Calculated properties

With r2SCAN, we obtain for Au2PdSn (space group P4/mmm, tetragonal) an electric field gradient Vzz at Au of -12.2 ×10²¹ V/m², a gold electric field gradient (EFG) asymmetry parameter of 0.01, a magnitude of the Au quadrupole coupling constant of 161 MHz and a highest Au NQR frequency of 80.7 MHz. With r2SCAN, we obtain for Pr3AsS5Cl2 (space group Cc, monoclinic) a r.m.s. amplitude of vibration of praseodymium parallel to the a axis at 298 K of 0.099 Å, a Pr rms displacement from equilibrium along b, ⟨u_b²⟩^(1/2), at 298 K of 0.095 Å, a Pr c-axis RMS displacement at 298 K of 0.091 Å, a r.m.s. amplitude of vibration of arsenic parallel to the a axis at 298 K of 0.101 Å, an As rms displacement from equilibrium along b, ⟨u_b²⟩^(1/2), at 298 K of 0.094 Å and an As c-axis RMS displacement at 298 K of 0.094 Å. With r2SCAN, we obtain for the 197Au Mössbauer spectrum of LaAu3F12 (space group R-3c) a Mössbauer quadrupole splitting of gold of -2.07 mm/s, an electric field gradient Vzz at Au of -19.4 ×10²¹ V/m² and a gold electric field gradient (EFG) asymmetry parameter of 0.14. Calculations on holes in the valence band of HfGeTe (space group P4/nmm, tetragonal) with r2SCAN + spin-orbit coupling (remark: The undoped crystal's own electrons and holes change the coefficient by 10 μV/K or more up to 10²¹ per cm³ at 300 K, up to 10²¹ at 600 K and up to 10²¹ at 900 K, and the second set's often at heavier doping and lower temperature too. Those values, of which some even have their sign reversed, hang on the overlap, and on giving electrons and holes the same relaxation time. r2SCAN can close a real gap. HSE06 gives these bands no gap) yield a Seebeck coefficient at 600 K and a carrier concentration of 1e+18 cm⁻³ of 1 μV K⁻¹, a Seebeck coefficient at 600 K and a carrier concentration of 1e+19 cm⁻³ of 1 μV K⁻¹, a Seebeck coefficient at 600 K and a carrier concentration of 1e+20 cm⁻³ of 1 μV K⁻¹ and a Seebeck coefficient at 600 K and a carrier concentration of 1e+21 cm⁻³ of 1 μV K⁻¹. Calculations on a missing Sb atom (V_Sb) in LaPdSbO6 (space group P312, trigonal) with r2SCAN with HSE06 band edges yield a charge-state transition level (+3/+2) referenced to the VBM of 1.09 eV and a charge-state transition level (+3/+2) under the CBM of 2.46 eV. Calculations on Ca3B2S6 (space group C2/c) with r2SCAN yield a dimensionless Fröhlich coupling strength for electrons of 3.27, a polaronic binding energy of a conduction electron of 116 meV and an electron polaron effective mass of 3.7 m0. Calculations on Mn3Pd2Au (space group P4/mmm, tetragonal) with r2SCAN yield a magnitude of the Au quadrupole coupling constant of 12.6 MHz and a highest Au NQR frequency of 6.28 MHz. With r2SCAN, we obtain for ordered Ga0.25Al0.75N (space group Pmn21, orthorhombic) a m* (hole polaron) of 2.2 m0. Calculations on Sr8PdGa2 (space group C2/m) with r2SCAN+rVV10 yield a total magnetic moment per atom of 0.00 μB per atom. With r2SCAN + spin-orbit coupling, we obtain for holes in the valence band of C8H7CuO2S (space group Pc, monoclinic) a Seebeck coefficient at 900 K and a carrier concentration of 1e+18 cm⁻³ of 588 μV K⁻¹, a Seebeck coefficient at 900 K and a carrier concentration of 1e+19 cm⁻³ of 391 μV K⁻¹ and a Seebeck coefficient at 900 K and a carrier concentration of 1e+20 cm⁻³ of 194 μV K⁻¹. Calculations on monoclinic SrCrO4 (with r2SCAN cell and atomic positions) with G0W0@HSE06 yield a theoretical smallest valence-to-conduction band separation at the same k-point of 5.41 eV. With HSE06, we obtain for Al vacancy in AgCdAlTe3 (space group Cm) (remark: further charges may be stable) a charge-state transition level (+1/-1) referenced to the VBM of 0.16 eV, a charge-state transition level (+1/-1) under the CBM of 1.16 eV, a charge-state transition level (-1/-2) referenced to the VBM of 0.68 eV and a charge-state transition level (-1/-2) under the CBM of 0.65 eV.